Calculated properties

## CdPbSTe [Pmm2], neutral cadmium-on-tellurium antisite (Cd_Te) (next to 2 Cd and 4 Pb), 32-atom supercell, elemental reference states
r²SCAN+rVV10+SOC results
remark: doubtful: it includes the strain energy of another functional's geometry
defect formation energy: 1.51 eV

## Br2I2Pt [C2/m], sulfur at the bromine position (S_Br), site fraction 1/10
rVV10 results
substitutional energy: 1.62 eV

## hexagonal GaTe [P63/mmc], Ag substituting for Te, 1 in 16
r²SCAN+D3(BJ) results
substitutional energy: 2.57 eV

## Br6GeRbSc [P312], cadmium at the scandium position (Cd_Sc), site fraction 1/6
r²SCAN results
calculated widest gap in the density of states around EF: 2.791 eV
calculated HOMO-LUMO gap: 0.000 eV

## (001) Au2CsF7 surface [C2/c], d_slab = 12.6 Å
GGA-PBEsol results
IP: 7.75 eV

## (11-20) AsO6SbSr surface [P312], d_slab = 5.1 Å
GGA-PBEsol results
IP: 6.43 eV

## (110) Ag5La4Sr surface [P4/mmm], d_slab = 10.7 Å
GGA-PBEsol results
remark: doubtful: the cells may differ in a second way, such as a distortion that only some of them made, so their differences needn't come from the stated change
γ_surf: 0.79 J m⁻²

## In4PAsSb2 [P3m1], (11-20) surface, 6.6 Å film
MACE-MPA-0 (machine-learned potential) results
γ_surf: 0.37 J m⁻²